KNaTl2Cl8 (I-4) was studied in DFT-HSE06 (remark: doubtful: it includes the strain energy of another functional's geometry), where its KTlCl4–NaTlCl4 mixing energy (I41/a endmembers as reference) equals 5.802 meV/atom.